First-principles data

* Ni3NbO6 (space group C2): r²SCAN+U largest atomic moment 1.68 μB, magnetisation 0.00 T, lead of parallel spins over the best other order -44 meV per magnetic atom
* LaTiVO6 (space group P-1): r²SCAN volume 13.5 Å³ per atom